Simulation summary

Task: estimate the r2SCAN meta-GGA result for Co$_8$HfY$_3$ (R3m, #160).
Answer: unsigned on-site spin magnetic moment (Y, w/ SOC) 0.29 μ_B, unsigned on-site spin magnetic moment (Hf, w/ SOC) 0.39 μ_B and net spin magnetisation including spin-orbit coupling 7.98 μB per formula unit

Task: estimate the r2SCAN+rVV10 shifted to the HSE06 gap result for C$_{26}$H$_{20}$N$_6$O$_{12}$ (P-1, #2).
Answer: RI at 589 nm (along a) 1.58, principal refractive index at 589 nm (axis inclined 41° to c) 1.99 and refractive index for 589 nm light polarised at an angle of 45° to the b-axis 2.02

Task: estimate the r2SCAN meta-GGA result for CuIn2S4 (Imma).
Answer: m$_e$* along b 0.77 m_0, a-axis electron effective mass 1.4 m_0 and effective electron mass in the c direction 5.7 m_0

Q: What does r2SCAN meta-GGA give for ThPb (I41/amd)?
A: The Th-site V$_{zz}$ is 16.4 ×10²¹ V/m², the Th quadrupolar asymmetry parameter η$_Q$ is 0.00, the magnitude of e²qQ/h at the Th site is 1237 MHz, the highest nuclear quadrupole resonance frequency of thorium is 371 MHz, the Pb-site V$_{zz}$ is 43.7 ×10²¹ V/m² and the Pb quadrupolar asymmetry parameter η$_Q$ is 0.00.

Task: estimate the r2SCAN meta-GGA result for B$_6$Hf$_2$Mo (P6/mmm, #191).
Answer: unsigned on-site spin magnetic moment (Mo, w/ SOC) 0.42 μ_B and net spin magnetisation including spin-orbit coupling 0.57 μB per formula unit

Q: What does r2SCAN meta-GGA give for Pt$_5$Zn$_4$Zr (P4/mmm, #123)?
A: The spontaneous magnetization is 0.034 T and the spin polarization P at the Fermi energy is 5 %.

Q: What does r2SCAN meta-GGA give for Ag$_3$Sr$_2$Zn$_5$ (P-4m2, #115)?
A: The distance between nearest zinc atoms is 2.55 angstrom, the d$_{NN}$(Ag–Zn) is 2.63 angstrom, the distance between nearest silver atoms is 2.73 angstrom and the d$_{NN}$(Sr–Ag) is 3.32 angstrom.

Q: What does r2SCAN+U give for Sr4FeRuO8 (Cmmm)?
A: The n-type DOS effective mass is 6.9 m_0, the N$_C$ (300 K) is 4.6e+20 cm⁻³, the CB1–CB2 separation within the CBM spin channel is 0.14 eV, the effective hole mass is 3.3 m_0, the hole DOS mass m$_{dh}$ is 2.7 m_0 and the effective DOS N$_v$ (T = 300 K) is 1.1e+20 cm⁻³.

Q: What does r2SCAN+U shifted to the HSE06 gap give for MgO$_{12}$P$_4$V (C2/c, #15)?
A: The n(589 nm) nearly ⊥ bc is 1.61, the n$_b$(589 nm) is 1.62 and the principal refractive index at 589 nm (axis inclined 7° to c) is 1.64.

Task: estimate the r2SCAN meta-GGA result for Al$_2$Ga$_9$Y$_3$ (Immm, #71).
Answer: (ρλ)_max (worst transport axis) 27.9 ×10⁻¹⁶ Ω m²

Task: estimate the r2SCAN meta-GGA result for Al$_4$Si$_6$Y$_3$ (P-3m1, #164).
Answer: Y 4d projected DOS at the Fermi level (states/eV per Y atom) 0.52, Al 3p projected DOS at the Fermi level (states/eV per Al atom) 0.12 and Si 3p projected DOS at the Fermi level (states/eV per Si atom) 0.14

Q: What does r2SCAN meta-GGA give for Ag$_4$La$_3$Mg$_7$ (C2/m, #12)?
A: The C$_{44}$ is 24.8 GPa, the C$_{55}$ is 9.1 GPa, the C$_{66}$ is 11.9 GPa, the C$_{15}$ is -7.5 GPa, the C$_{25}$ is -2.4 GPa and the C$_{35}$ is 4.1 GPa.

Q: What does r2SCAN meta-GGA give for Au$_2$Cu$_3$Ga (Cmmm, #65)?
A: The average atomic basin volume of copper from Bader analysis is 11.5 Å^3, the average atomic basin volume of gold from Bader analysis is 18.4 Å^3 and the average atomic basin volume of gallium from Bader analysis is 13.3 Å^3.

Q: What does r2SCAN meta-GGA give for Sr2Pt6GaB (R-3m)?
A: The density of states at the Fermi level is 0.33 per eV per atom.

Task: estimate the r2SCAN meta-GGA result for FeGaGe (Fddd, #70).
Answer: Fe-site V$_{zz}$ 1.41 ×10²¹ V/m², Fe quadrupolar asymmetry parameter η$_Q$ 0.49, Ga-site V$_{zz}$ -12.0 ×10²¹ V/m², Ga quadrupolar asymmetry parameter η$_Q$ 0.76, magnitude of e²qQ/h at the Ga site 49.5 MHz and highest nuclear quadrupole resonance frequency of gallium 27.0 MHz

Task: estimate the r2SCAN+rVV10 result for RbTl2ZrI8 (P-1).
Answer: volume per atom 40.0 Å3/atom